U2N2Te(101) surface (I4/mmm), 7.3 Å film
functional: DFT (r2SCAN)
E_vac − E_F: 2.36 eV

Y2OsNiSi3Ge (Pm)
functional: HSEsol
remark: doubtful: it includes the strain energy of another functional's geometry
ΔH_mix relative to Y2OsNiGe4 (Amm2) and Y2OsNiSi4 (Amm2): -33.06 meV atom⁻¹

CdHg2SeTe2(010) surface (Cmc21), 11.7 Å film
functional: HSE12s
theoretical electronic band gap: 1.34 eV

In4P3Sb (P1), Sn incorporated on the Sb sublattice (SnSb), 1 in 4
functional: DFT (r2SCAN)
cell parameter a: 4.219 Å
unit-cell parameter b: 7.458 Å
c: 7.495 Å
mean dopant–neighbour distance over the 4 closest atoms: 2.758 Å
relative change in volume per atom: -0.110 %